Simulation summary

beta-silicon nitride, (C_{N} + B_{Si}) complex, charge +1, spin 1/2, on the N site with 3 Si at a mean 1.73 Å, about C1 symmetry, nucleus: Si with 4 N at 1.70 to 1.91 Å, 2.71 Å from the atom with the most spin by HSE06 hybrid DFT => spin density integrated over the atom's Voronoi cell 0.010 electrons, l = 0 projected spin population in the atom's PAW sphere 0.002 electrons, site-projected net spin of p character (PAW sphere) 0.005 electrons
4H-SiC [P63mc], vacancy of C next to a vacancy of C, 4H polytype, charge -1, spin 1/2, on the quasi-cubic site of C and the quasi-cubic site of C, about C1 symmetry, nucleus: Si with 4 C at 1.88 to 1.89 Å, 3.05 Å from the atom with the most spin by PBEsol on HSE06 geometries => spin density integrated over the atom's Voronoi cell 0.018 electrons